Computed values

Sc-Pt-In compound Sc8PtIn3 (No. 186); r2SCAN meta-GGA; average partial charge on scandium by Bader partitioning 1.35 e; average partial charge on platinum by Bader partitioning -3.46 e; average partial charge on indium by Bader partitioning -2.44 e